1. Rh(acetylacetonato)2 on (111)-oriented Rh with predeposited Si at an areal density of 15.9 atoms/nm², 1.57 nm² cell, acac: acetylacetonate: rev-vdW-DF2 shortest Rh-Si distance (adsorbate Rh, surface Si) 2.23 Å, shortest C-Si distance (adsorbate C, surface Si) 1.96 Å, shortest O-Si distance (adsorbate O, surface Si) 1.69 Å, longest C-C bond length in the adsorbate 1.55 Å, maximum Rh-O bond length within the adsorbate 2.22 Å, maximum C-O bond length within the adsorbate 1.43 Å
2. Rh(PF3)3 adsorbed on Si-terminated MnP-type RhSi(011) (axes b < a < c): rev-vdW-DF2 shortest Rh-Si distance (adsorbate Rh, surface Si) 2.49 Å, minimum Rh-Rh bond length between adsorbate and surface 2.92 Å, maximum Rh-P bond length within the adsorbate 2.24 Å, maximum F-P bond length within the adsorbate 1.59 Å